## amorphous In-Ga-Zn oxide (In:Ga:Zn = 10:1:1), O atom (bonded to 2 In and 1 Ga; 2.94 Å from the defect) at an O vacancy (charge 0; the missing O was bonded to 3 In; nearest metals In at 1.4 Å, In at 2.1 Å, In at 2.2 Å, In at 3.2 Å and In at 3.6 Å)
DFT (r2SCAN) results
remark: not checked against measurements; a learned potential made the glass; with the core hole its sign may differ
initial-state O 1s binding-energy shift (relative to its element's mean in the defect-free film): 0.26 eV
initial-state O 1s binding-energy shift (relative to the same atom without the defect): 0.22 eV

## amorphous In-Ga-Zn oxide (In:Ga:Zn = 1:3:2), O atom (bonded to 2 In, 1 Ga and 1 Zn; 3.84 Å from the defect) at an O vacancy (charge +2; the missing O was bonded to 1 In, 1 Ga and 1 Zn; nearest metals Zn at 2.4 Å, In at 2.5 Å, Ga at 2.8 Å, Zn at 3.1 Å and Zn at 3.3 Å)
DFT (r2SCAN) results
remark: not checked against measurements; a learned potential made the glass; without the cell's charged background, about 0.2 eV higher per unit of positive charge; with the core hole its sign may differ
initial-state O 1s binding-energy shift (relative to its element's mean in the defect-free film): 0.24 eV
initial-state O 1s binding-energy shift (relative to the same atom without the defect): 0.11 eV

## a-InGaZnO₄ at a low density of 5.53 g/cm³, O atom (bonded to 2 In, 1 Ga and 1 Zn; 3.46 Å from the defect) at an O vacancy holding two H (charge +2; as one H on metal and a hydroxyl; the missing O was bonded to 3 In and 1 Ga; nearest metals Ga at 1.9 Å, In at 2.3 Å, In at 2.4 Å, In at 2.6 Å and In at 3.5 Å)
DFT (r2SCAN) results
remark: not checked against measurements; a learned potential made the glass; includes a lasting rearrangement of the glass; without the cell's charged background, about 0.2 eV higher per unit of positive charge; with the core hole its sign may differ
initial-state O 1s binding-energy shift (relative to its element's mean in the defect-free film): 0.32 eV
initial-state O 1s binding-energy shift (relative to the same atom without the defect): -0.01 eV

## amorphous In-Ga-Zn-O (In:Ga:Zn = 1:1:4), O atom (bonded to 4 Zn; 3.35 Å from the defect) at an O vacancy holding two H (charge 0; as two H on metals; the missing O was bonded to 1 Ga and 2 Zn; nearest metals Zn at 1.8 Å, Zn at 1.9 Å, Ga at 2.4 Å, Zn at 3.3 Å and Ga at 3.3 Å)
DFT (r2SCAN) results
remark: not checked against measurements; a learned potential made the glass; with the core hole its sign may differ
initial-state O 1s binding-energy shift (relative to its element's mean in the defect-free film): -0.14 eV
initial-state O 1s binding-energy shift (relative to the same atom without the defect): 0.21 eV

## amorphous In-Ga-Zn-O (In:Ga:Zn = 1:1:2), O atom (bonded to 1 In, 1 Ga and 2 Zn; 2.56 Å from the defect) at an O vacancy holding one H (charge -1; as H on metal; the missing O was bonded to 2 In and 2 Zn; nearest metals In at 1.7 Å, Zn at 1.9 Å, Zn at 2.0 Å, Zn at 2.6 Å and Zn at 3.3 Å)
DFT (r2SCAN) results
remark: not checked against measurements; a learned potential made the glass; it may ionize in a larger cell; metals trap two of the electrons, and in HSE06 such forms are almost never as stable as charge +1; includes a lasting rearrangement of the glass; without the cell's charged background, about 0.2 eV higher per unit of positive charge; with the core hole its sign may differ
initial-state O 1s binding-energy shift (relative to its element's mean in the defect-free film): 0.03 eV
initial-state O 1s binding-energy shift (relative to the same atom without the defect): 0.60 eV

## a-Ga₂O₃, O atom (bonded to 4 Ga; to 3 Ga without the defect; 3.70 Å from the defect) at an O vacancy holding two H (charge +2; as one H on metal and a hydroxyl; the missing O was bonded to 3 Ga; nearest metals Ga at 1.8 Å, Ga at 1.9 Å, Ga at 2.2 Å, Ga at 2.8 Å and Ga at 2.9 Å)
DFT (r2SCAN) results
remark: not checked against measurements; a learned potential made the glass; without the cell's charged background, about 0.2 eV higher per unit of positive charge; with the core hole its sign may differ
initial-state O 1s binding-energy shift (relative to its element's mean in the defect-free film): 0.27 eV
initial-state O 1s binding-energy shift (relative to the same atom without the defect): 0.45 eV

## amorphous In-Ga-Zn-O (In:Ga:Zn = 2:1:1), O atom (neighbours Ga at 1.82 Å (which has 4 O), Zn at 1.99 Å (4 O), In at 2.09 Å (5 O); 2.85 Å from the defect) at an O vacancy (charge +2; the missing O was bonded to 2 In and 1 Ga; nearest metals In at 2.2 Å, Ga at 2.9 Å, Zn at 3.2 Å, In at 3.4 Å and Ga at 3.8 Å)
DFT (r2SCAN) results
remark: not checked against measurements; a learned potential made the glass; without the cell's charged background, about 0.2 eV higher per unit of positive charge; with the core hole its sign may differ
initial-state O 1s binding-energy shift (relative to its element's mean in the defect-free film): 0.22 eV
initial-state O 1s binding-energy shift (relative to the same atom without the defect): 0.35 eV

## amorphous In-Ga-Zn-O (In:Ga:Zn = 5:1:6), O atom (bonded to 2 In and 2 Zn; 3.60 Å from the defect) at an O vacancy (charge 0; the missing O was bonded to 3 In; nearest metals In at 1.3 Å, In at 2.2 Å, In at 3.0 Å, Zn at 3.3 Å and In at 3.3 Å)
DFT (r2SCAN) results
remark: not checked against measurements; a learned potential made the glass; includes a lasting rearrangement of the glass; with the core hole its sign may differ
initial-state O 1s binding-energy shift (relative to its element's mean in the defect-free film): -0.12 eV
initial-state O 1s binding-energy shift (relative to the same atom without the defect): 0.10 eV